First-principles data

We ran harmonic transition-state theory on rev-vdW-DF2 on CH₃CH(ads) → CH₃C(ads) + H(ads) on the Ir(100) surface (remark: this method missed its lab check on barriers) and found that its log10 of the forward rate constant in s⁻¹ (200 °C) is 12.3, its log10 of the forward rate constant in s⁻¹ (300 °C) is 12.5, its log10 of the forward rate constant in s⁻¹ (400 °C) is 12.6 and its log10 of the backward rate constant in s⁻¹ (300 °C, per site at unit coverages) is 3.8.